First-principles data

the study of doping limits (r2SCAN, against HSE06's band edges) run on SnAlAgTe4 (I-4, #82) finished: n-type doping limit below the conduction-band bottom = 0.28 eV, p-type doping limit above the valence-band top = 0.38 eV, higher doping limit = 0.38 eV
hybrid DFT (HSE06) run on Zr2SrBaO6 (Cmmm, #65) finished: theoretical least direct gap = 4.97 eV